DFT results

| Crystal | Case | Theory | Remark | Result |
|---|---|---|---|---|
| (0001)-oriented Ru with a (2×2) superstructure of hcp-bound O (one O per four surface Ru atoms) | reaction Ru(EtCp)2 → C14H17Ru* + H* (by C-H scission, with the H going to the surface's O; Ru(EtCp)2 = bis(ethylcyclopentadienyl)ruthenium) at a full inhibitor layer of (dimethylamino)trimethylsilane (bound by SiMe3(NMe2) → SiC3H9* + C2H6N*; 1.1 per nm²), slab cell with a surface area of 1.76 nm² | rev-vdW-DF2//r2SCAN+rVV10 | not checked against measurements; from a constrained structure, not a true saddle; the inhibitors move aside, over an unknown barrier | transition-state energy (relative to the separated reactants) 1.52 eV; activation barrier (from the adsorbed state) 2.35 eV; shift of the transition-state energy by the inhibitor (inhibited less uninhibited surface, each at its best site) 2.09 eV |
| a-HfO2 slab with 6.7 surface OH per nm² | reaction O-H* + GaMe3 → O-GaMe2* + CH4 (GaMe3 = trimethylgallium) at a full inhibitor layer of aniline (bound by aniline + OH* → C6H6N* + H2O; 4.2 per nm²), less one molecule per cell,, slab cell with a surface area of 1.19 nm² | HSE06-D3(BJ)//r2SCAN+rVV10 | not checked against measurements; one patch of a glass that a learned potential made | transition-state energy (relative to the separated reactants) -0.19 eV; activation barrier (from the adsorbed state) 0.57 eV; shift of the transition-state energy by the inhibitor (inhibited less uninhibited surface, each at its best site) 0.41 eV; reaction energy (from the separated reactants to the adsorbed products) -2.06 eV; reaction energy (from the separated reactants to the separated products) -1.89 eV |